Computed values

| compound | space group | case | method | remark | result |
|---|---|---|---|---|---|
| cubic gallium arsenide GaAs | No. 216 | Ga-site As at the Ga core of the 90° Lomer dislocation, Burgers vector 1/2⟨110⟩, line along ⟨110⟩, glide plane (001), core structure: 5/7 ring, one defect per 16.0 Å of line | DFT-r2SCAN | the crystal between the cell's cores is strongly sheared | distance from As to its nearest atom (in the bulk, charge +1) 2.55 Å; Löwdin charge of As (in the bulk, charge +1) 0.22 e; Hirshfeld moment of As (in the bulk, charge +1) 0.07 μB |
| Si | Fd-3m | interstitial As at the 90° Shockley partial, Burgers vector 1/6⟨112⟩, line along ⟨110⟩, glide plane (111), core structure: glide set, with the single-period reconstruction, one defect per 15.4 Å of line | DFT-r2SCAN | - | distance from As to its nearest atom (in the bulk, charge 0) 2.26 Å; Löwdin charge of As (in the bulk, charge 0) -0.04 e; Hirshfeld moment of As (in the bulk, charge 0) 0.35 μB; relaxation volume (in the bulk, charge 0) 19.9 Å³ |